Compound, Case, Functional, Remark, Shortest In–P bond length [Å], d_max(In–P) [Å], d(In–O_ads) [Å]
InP(110) (clean surface), "surface In atom (bonded to 3 P, and to O of the adsorbate; 0.5 Å below the adsorbate-free surface's top heavy atom) beside intact adsorbed RuO4, surface coverage 0.68 nm⁻²", r2SCAN+rVV10, "partly dissociated, with a bond stretched by over 18%; at best metastable, as a reacted form is lower", 2.52, 2.57, 2.23